DFT results

NiRh2Ir3 (C2/c) by r2SCAN => sizes of spin moments (with spin-orbit coupling, Ni) 0.73 μB, sizes of spin moments (with spin-orbit coupling, Rh) 0.19 μB, net spin moment (with spin-orbit coupling) 1.36 μB per formula unit
Mg2Cu3Au4 (C2/m) by r2SCAN => reflectance (450 nm) 55 %, reflectance (550 nm) 67 %, reflectance (633 nm) 83 %, reflectance (650 nm) 85 %
BaW4O12 (Im-3m) by r²SCAN+U => wavelength (dip in reflectance) 580 nm, reflectance (dip in reflectance) 0.0 %
SrCmAtO6 (P-31c) by r²SCAN shifted to the HSE06 gap => refractive index at 589 nm (across c) 2.46, refractive index at 589 nm (along c) 2.11
Sc2Ru6BC (Fm-3m) by r2SCAN => mean Bader basin volume (Sc) 9.9 Å³, mean Bader basin volume (Ru) 17.0 Å³, mean Bader basin volume (B) 6.8 Å³, mean Bader basin volume (C) 7.2 Å³
La2Ga3Si (Fmmm) by r2SCAN => unscreened plasma energy of free electrons 3.45 eV, least unscreened plasma energy over polarisations 3.03 eV, lowest plasmon 13.52 eV, plasmonic quality −ε1/ε2 at 633 nm 0.22, sunlight absorbed by an opaque piece 49 %, daylight through a 10 nm film 31 %
K3IrO5 (P3_121) by r2SCAN => electron density of states mass 8.0 m_e, effective density of conduction states at 300 K 5.7e+20 per cm³, distance to the next conduction band of its spin 0.00 eV, hole mass 19 m_e, hole density of states mass 9.8 m_e, effective density of valence states at 300 K 7.7e+20 per cm³
NaGdW2O8 (I-4) by r2SCAN => energy of formation -2.73 eV/atom